Calculated properties

GGA-PBE predicts that LaAlO3 in Imma has an a of 5.405 Å, a length of lattice vector b of 7.634 Å and a c-axis length of 5.428 Å.

GGA-PBEsol predicts that Lu substituting for La in LaPd2In in P63/mmc (1 in 8) has an a of 4.613 Å, a c-axis length of 9.140 Å, a mean dopant–neighbour distance over the 8 closest atoms of 2.997 Å and a relative change in volume per atom of -1.375 %.

SevenNet-0 (machine-learned potential) predicts that Ta6NbC7 in R-3m has a compression modulus of 311 GPa.

PBEsol+D3(BJ) predicts that Li3Cl2I in I4/mmm has a G_Hill of 18.23 GPa, a VRH-averaged elastic modulus E of 45.88 GPa, a C11 of 60.75 GPa, a C12 of 15.61 GPa, a C13 of 16.65 GPa and a C33 of 65.81 GPa.